Simulation summary

Task: estimate the r2SCAN+rVV10 result for rhombohedral LaGaH6 [R-3m, no. 166].
Answer: E_f -0.21 eV/atom

Q: What does LAK give for trigonal CaBi2O6 [P-31m, no. 162]?
A: The E_f is -1.52 eV/atom.

Task: estimate the MACE-MPA-0 (machine-learned potential) result for tetragonal Ti4MnAu3 [P4/mmm, no. 123].
Answer: E_f -0.36 eV/atom

Task: estimate the SOGGA result for Y3Se4 [R-3m] (remark: doubtful: it includes the strain energy of another functional's geometry).
Answer: E_f -1.78 eV/atom

Task: estimate the r2SCAN result for tetragonal HfAu5Zn4 [P4/mmm, no. 123].
Answer: E_f -0.29 eV/atom

Task: estimate the PBEsol result for hexagonal Hf2TlC [P63/mmc, no. 194].
Answer: E_f -0.72 eV/atom

Q: What does r2SCAN+rVV10+SOC give for triclinic PSiF7 [P-1, no. 2]?
A: The E_f is -2.62 eV/atom.

Q: What does PBEsol give for VB4 [Immm]?
A: The E_f is -0.34 eV/atom.